- α-cristobalite SiO₂(101) surface with 4.9 single silanol groups per nm², band of the O-H stretch of weakly hydrogen-bonded OH bonded to Si and Zn (one mode per cell) at the reacting site after the step Zn-O-H* + Hf(NMe2)4 → Zn-O-Hf(NMe2)3* + HNMe2 (earlier: ZnMe2 binds at O-H and loses Me as CH4, then H2O replaces the grafted group's Me with OH, releasing CH4), 1.6 nm² supercell: rev-vdW-DF2 (remark: the product may have lower forms) ⟨d⟩ of the stretching bonds 0.985 Å